Calculated properties

formula & case & functional & remark & Ru 3d5/2 BE shift from the substrate signal [eV] \\
\hline
bare RuAl (110) substrate & surface Ru atom (bonded to 6 Al and 4 Ru, and to Cl of the adsorbate; 0.1 Å above the adsorbate-free surface's top heavy atom) beside reacted HCl (split into Cl (on Al and Ru) and H (on Ru)), adsorbed at an areal density of 1.00/nm² & PBEsol ΔSCF on r²SCAN+rVV10 geometries & its lab check passed, but had no case like this; other products may be lower & 0.01 \\